Calculated properties

With DFT-PBE, we obtain for tetragonal CdCrF4 (I4/mcm) (under +3% shear between [110] and [001]) a mean distance to the nearest neighbour of 2.045 Å, a shortest distance from Cr to its first shell of neighbours of 1.970 Å and a longest distance from Cr to its first shell of neighbours of 1.998 Å.
With DFT-PBEsol, we obtain for tetragonal BaGeO2S (P4/mmm) (cell parameters taken from BaTiO2S) a mean distance to the nearest neighbour of 2.279 Å and a mean distance from the Ge site to its 4 nearest neighbours of 2.042 Å.
Calculations on CrNiSe2 (P-3m1) (+1.6% uniaxial strain along [1-100], other dimensions held) with DFT-PBEsol yield a mean distance to the nearest neighbour of 2.495 Å, a shortest distance from Se to its first shell of neighbours of 2.485 Å and a longest distance from Se to its first shell of neighbours of 2.538 Å.
Calculations on tetragonal VWO5 (I4mm) (cell parameters taken from HfWO5) with DFT-PBEsol yield a mean distance to the nearest neighbour of 1.907 Å and a mean distance from the V site to its 5 nearest neighbours of 1.939 Å.
Calculations on Cu2HgSnSe4 (I-42m) (on the lattice of Cu2HgSnS4) with DFT-PBEsol yield a mean distance to the nearest neighbour of 2.331 Å and a mean distance from the Se site to its 4 nearest neighbours of 2.392 Å.
With DFT-PBEsol, we obtain for a two-dimensional crystal of WS2 (tungsten(IV) sulfide) a mean distance to the nearest neighbour of 2.408 Å, a height between the outermost atoms of 3.481 Å, a lattice constant a of 3.151 Å, a lattice constant b of 5.659 Å and a mean distance from the S site to its 3 nearest neighbours of 2.432 Å.
With DFT-PBE, we obtain for a two-dimensional crystal of TiCl2 (titanium(II) chloride) a mean distance to the nearest neighbour of 2.483 Å, a height between the outermost atoms of 3.212 Å, a lattice constant a of 3.280 Å and a mean distance from the Cl site to its 3 nearest neighbours of 2.483 Å.
With PBE+D3(BJ), we obtain for hexagonal ScB5N6 (P-6m2) (cell parameters taken from AlB5N6) a mean distance to the nearest neighbour of 1.526 Å and a mean distance from the Sc site to its 3 nearest neighbours of 1.526 Å.
Calculations on tetragonal Zr2Si (dizirconium silicide) (I4/mcm) (cell parameters taken from Ta2Si) with DFT-PBEsol yield a mean distance to the nearest neighbour of 2.603 Å and a mean distance from the Zr site to its 15 nearest neighbours of 3.004 Å.
Calculations on Hf4GaAlC2 (P-6m2) (on the lattice of Ti4GaAlC2) with DFT-PBEsol yield a mean distance to the nearest neighbour of 2.303 Å and a mean distance from the Hf site to its 3 nearest neighbours of 2.155 Å.
With r²SCAN+D3(BJ), we obtain for demicheleite-(Br) (bismuth thiobromide) (Pnma) (uniaxial strain ∥ [010]: +3.6%, transverse dimensions constant) a mean distance to the nearest neighbour of 2.740 Å, a shortest distance from S to its first shell of neighbours of 2.591 Å and a longest distance from S to its first shell of neighbours of 2.757 Å.
Calculations on monoclinic Zr6Au2Cu (C2/m) (under +1.2% shear between [010] and [100]) with DFT-PBE yield a mean distance to the nearest neighbour of 2.939 Å, a shortest distance from Zr to its first shell of neighbours of 2.936 Å and a longest distance from Zr to its first shell of neighbours of 3.339 Å.
With DFT-PBE, we obtain for a two-dimensional crystal of ordered CdTe0.75Se0.25 a mean distance to the nearest neighbour of 2.890 Å, a height between the outermost atoms of 3.777 Å, a lattice constant a of 5.801 Å and a mean distance from the Cd site to its first shell of neighbours of 2.963 Å.
With DFT-PBEsol, we obtain for trigonal PbSi5C3Ge3 (P3m1) (uniaxial strain ∥ [1-100]: +2.25%, transverse dimensions constant) a mean distance to the nearest neighbour of 2.092 Å, a shortest distance from Si to its first shell of neighbours of 1.875 Å and a longest distance from Si to its first shell of neighbours of 2.387 Å.
Calculations on trigonal Al3NPAs (P3m1) ([0001] axis strained uniaxially by -2.4%) with DFT-PBEsol (remark: doubtful: the k-mesh, or the interpolation on it, may be too coarse) yield a mean distance to the nearest neighbour of 2.139 Å, a shortest distance from P to its first shell of neighbours of 2.287 Å and a longest distance from P to its first shell of neighbours of 2.320 Å.
With PBE+D3(BJ), we obtain for trigonal Ti3Se4Te2 (P-3m1) (cell parameters taken from Ti3S4Te2) a mean distance to the nearest neighbour of 2.578 Å and a mean distance from the Se site to its 3 nearest neighbours of 2.519 Å.
With DFT-r2SCAN, we obtain for monoclinic ordered Ta0.5Nb2.5Mo3Al2 (C2) ((001) in-plane biaxial strain of +2.4%, no out-of-plane cell relaxation) a mean distance to the nearest neighbour of 2.629 Å, a shortest distance from Ta to its first shell of neighbours of 2.554 Å and a longest distance from Ta to its first shell of neighbours of 3.214 Å.
With DFT-PBEsol, we obtain for a sheet of PbCl2 (-0.5% uniaxial strain along a shortest lattice vector) a mean distance to the nearest neighbour of 2.892 Å, a height between the outermost atoms of 3.011 Å, a shortest distance from Cl to its first shell of neighbours of 2.892 Å, a longest distance from Cl to its first shell of neighbours of 2.900 Å and a transverse strain in the plane of 0.165 %.
Calculations on orthorhombic Ba2TiSnO6 (Pmm2) ((010) in-plane biaxial strain of +1%, no out-of-plane cell relaxation) with DFT-PBEsol yield a mean distance to the nearest neighbour of 2.142 Å, a shortest distance from Sn to its first shell of neighbours of 2.047 Å and a longest distance from Sn to its first shell of neighbours of 2.086 Å.
Calculations on hexagonal GeSb4Te7 (P-3m1) (+4.5% shear strain between [11-20] and [0001]) with rev-vdW-DF2 yield a mean distance to the nearest neighbour of 3.008 Å, a shortest distance from Sb to its first shell of neighbours of 3.002 Å and a longest distance from Sb to its first shell of neighbours of 3.198 Å.
Calculations on 10H-zinc monosulfide (P63mc) (uniaxial strain ∥ [11-20]: -1.5%, transverse dimensions constant) with DFT-r2SCAN yield a mean distance to the nearest neighbour of 2.319 Å, a shortest distance from S to its first shell of neighbours of 2.319 Å and a longest distance from S to its first shell of neighbours of 2.330 Å.
Calculations on orthorhombic FeSO4 (iron(II) sulphate) (Cmcm) (cell parameters taken from FeSeO4) with DFT-PBEsol yield a mean distance to the nearest neighbour of 1.685 Å and a mean distance from the S site to its 2 nearest neighbours of 1.489 Å.
With PBE+D3(BJ), we obtain for orthorhombic CdGeO2Br2 (Pmm2) (cell parameters taken from CdGeO2Cl2) a mean distance to the nearest neighbour of 2.168 Å and a mean distance from the Br site to its 2 nearest neighbours of 2.548 Å.
Calculations on tetragonal Sr2HfRuO6 (I4/m) (uniaxial strain ∥ [100]: +2.4%, transverse dimensions constant) with DFT-PBEsol yield a mean distance to the nearest neighbour of 2.123 Å, a shortest distance from Hf to its first shell of neighbours of 2.044 Å and a longest distance from Hf to its first shell of neighbours of 2.064 Å.
With DFT-PBEsol, we obtain for orthorhombic RuCo2PtAl4 (Cmmm) ((001) in-plane biaxial strain of -1.5%, no out-of-plane cell relaxation) a mean distance to the nearest neighbour of 2.484 Å, a shortest distance from Ru to its first shell of neighbours of 2.525 Å and a longest distance from Ru to its first shell of neighbours of 2.525 Å.
Calculations on alpha-zirconium ((0001) in-plane biaxial strain of -3.6%, no out-of-plane cell relaxation) with DFT-PBEsol yield a mean distance to the nearest neighbour of 3.070 Å, a shortest distance from Zr to its first shell of neighbours of 3.070 Å and a longest distance from Zr to its first shell of neighbours of 3.114 Å.
Calculations on orthorhombic lutetium chromite ((001) in-plane biaxial strain of +3%, no out-of-plane cell relaxation) with DFT-PBEsol (remark: not the ground state) yield a mean distance to the nearest neighbour of 2.044 Å, a shortest distance from Lu to its first shell of neighbours of 2.198 Å and a longest distance from Lu to its first shell of neighbours of 2.719 Å.
Calculations on In4AsN3 (P-43m) (+2.25% uniaxial strain along [111], other dimensions held) with DFT-PBE yield a mean distance to the nearest neighbour of 2.290 Å, a shortest distance from N to its first shell of neighbours of 2.250 Å and a longest distance from N to its first shell of neighbours of 2.272 Å.
Calculations on trigonal TiSiC2 (P3m1) (cell parameters taken from HfSiC2) with DFT-PBEsol yield a mean distance to the nearest neighbour of 2.000 Å and a mean distance from the Ti site to its 4 nearest neighbours of 2.076 Å.
With DFT (LDA), we obtain for tetragonal YNbO4 (yttrium orthoniobate) (P-4m2) (under 1.5 GPa) (remark: doubtful) a mean distance to the nearest neighbour of 2.066 Å and a shortest distance from O to its first shell of neighbours of 1.992 Å.
Calculations on a two-dimensional crystal of HfS2 (hafnium(IV) sulfide) (biaxial in-plane strain ε = +3%) with DFT-r2SCAN yield a mean distance to the nearest neighbour of 2.572 Å, a height between the outermost atoms of 2.769 Å, a shortest distance from Hf to its first shell of neighbours of 2.572 Å and a longest distance from Hf to its first shell of neighbours of 2.572 Å.
With DFT (LDA), we obtain for orthorhombic caesium lead chloride (Pnma) (cell parameters taken from CsPbBr3) a mean distance to the nearest neighbour of 2.960 Å and a mean distance from the Cl site to its first shell of neighbours of 2.907 Å.